compound; space group; theory; remark; net magnetic moment [μB/atom]
SrGeTeO6; P312; DFT-r2SCAN; -; 0.00
CdZnSi2As4; I-4; DFT-r2SCAN; -; 0.00
SrMg3GeN4; Cm; DFT-r2SCAN; -; 0.00
Li1 O3 Pb1 Rb1; P2_1/m; r²SCAN+rVV10; -; 0.00
Mn1 O6 Rb1 W1 Y1; P2_1; DFT-r2SCAN; -; 0.00
SrLa2Y2O7; P42/mnm; DFT-HSE06; -; 0.00
B1 Ta4 Zn1; P4/mcc; DFT-r2SCAN; -; 0.00
Nb3 Pd1 S6; P6_322; DFT-r2SCAN; the magnetic order is undecided; 0.00
zinc-blende cadmium(II) sulfide; F-43m; DFT-r2SCAN; -; 0.00
Al1 Na1 O4 Ti1; Pmc2_1; r²SCANh; -; 0.00
C20H4B2F10; P-1; HSE06+D3; -; 0.00
Ca1 Ge1; Cmcm; DFT-r2SCAN; -; 0.00
Ga1 Hf2 Si1; P2_1/m; DFT-r2SCAN; -; 0.00
Ba1 F5 La1; C2/c; DFT-r2SCAN; -; 0.00
Sr2BN2F; Pnma; r²SCAN+rVV10; -; 0.00
F6 Ni1 Pb1; R-3; DFT-r2SCAN; -; 0.00